Calculated properties

compound  case  functional  distance from the aluminum centre to a ligand carbon atom [Å]  Al–O separation [Å]  angle between the Al–C and Al–O bonds [°]
gaseous AlMe(OMe)  name: methoxo(methyl)aluminium  ωB97X-D3(BJ)  1.968  1.698  115